Simulation summary

At the HSE06 on r²SCAN+rVV10 geometries level, polar orthorhombic (Pca21) ZrO2 with Ce on 6.25% of the cation sites ((001) film at +3% biaxial strain, one quasi-random Zr30Ce2O64 cell, uniform polarization reversal with oxygen crossing the cation planes, through Pbcm) shows a calculated band gap (at the transition state) of 3.34 eV.

At the r²SCAN ΔSCF on r²SCAN+rVV10 geometries level, an O atom (bonded to C and P; one of 3 alike) of intact adsorbed PO(OMe)3 on bare Cu(111) (coverage 1.14 per nm²) (remark: its lab check passed, but had no case like this; the hole is probably overscreened in this small cell; a charge-transfer final state, so the main line may lie higher) shows a core-level O 1s binding energy (from the Fermi level, calibrated to one measured line) of 534.33 eV.